Calculated properties

GdSn22SbO48 [Cmm2] by PBEsol, on the structure from r2SCAN, of the electrons alone, at long wavelengths -> refractive index 2.162, birefringence 0.078
cubic NaSbTe2 [No. 227] by r2SCAN, of the electrons alone, at long wavelengths -> refractive index 3.739, birefringence 0.000
AgTaO3 [R-3c] by r2SCAN, of the electrons alone, at long wavelengths -> refractive index 2.431, birefringence 0.007
tetragonal W2O7 [No. 82] by HSE06, on the structure from r2SCAN, of the electrons alone, at long wavelengths -> refractive index 2.051, birefringence 0.005
trigonal Na2SrO2 [No. 164] by r2SCAN, of the electrons alone, at long wavelengths -> refractive index 1.761, birefringence 0.023
rhombohedral ScGa3O6 [No. 146] by PBE0, of the electrons alone, at long wavelengths -> refractive index 1.979, birefringence 0.038
rutile GeO2 [P42/mnm] by r2SCAN, of the electrons alone, at long wavelengths -> refractive index 2.008, birefringence 0.082 [measured: refractive index = 2.05 (tetragonal, rutile); GeO2 (hexagonal, P3121): size of the birefringence = 0.04]
orthorhombic beryllium silicon nitride [No. 33] by HSE06, of the electrons alone, at long wavelengths -> refractive index 2.060, birefringence 0.017
orthorhombic YHfTaO6 [No. 19] by HSE06, of the electrons alone, at long wavelengths -> refractive index 2.047, birefringence 0.027
monoclinic Gd2MgHfO6 [No. 14] by HSE06, on the structure from r2SCAN, of the electrons alone, at long wavelengths -> refractive index 1.996, birefringence 0.051
triclinic Ag15Ge2P15N32 [No. 1] by r2SCANh, of the electrons alone, at long wavelengths -> refractive index 2.340, birefringence 0.049
tetragonal Sr7PtSn8O24 [No. 99] by r2SCANh, of the electrons alone, at long wavelengths -> refractive index 1.966, birefringence 0.037
monoclinic LuWN3 [No. 15] by r2SCAN, of the electrons alone, at long wavelengths -> refractive index 2.629, birefringence 0.237
Ca3MoO6 [R3] by r2SCAN, of the electrons alone, at long wavelengths -> refractive index 2.042, birefringence 0.018
orthorhombic MgSi2O5 [No. 60] by r2SCAN, of the electrons alone, at long wavelengths -> refractive index 1.580, birefringence 0.014
monoclinic Y5AlSi6O21 [No. 5] by PBE0, of the electrons alone, at long wavelengths -> refractive index 1.722, birefringence 0.052
calcium ferrite-type magnesium aluminium oxide [No. 62] by r2SCAN, of the electrons alone, at long wavelengths -> refractive index 1.757, birefringence 0.011 [measured: MgAl2O4 (spinel, Fd-3m): refractive index = 1.72 (visible light)]
Rb4TiO4 [P-1] by r2SCANh, of the electrons alone, at long wavelengths -> refractive index 1.653, birefringence 0.015
KSnBr3 [Pnma] by HSE06, of the electrons alone, at long wavelengths -> refractive index 2.105, birefringence 0.038
CaMgS2 [Pmmn] by r2SCAN, of the electrons alone, at long wavelengths -> refractive index 2.189, birefringence 0.012
olivine-type beryllium aluminium oxide by r2SCAN, of the electrons alone, at long wavelengths -> refractive index 1.729, birefringence 0.007 [measured: refractive index = 1.75 (chrysoberyl, at 589 nm, single value), size of the birefringence = 0.009 (chrysoberyl, single crystal, at 589 nm)]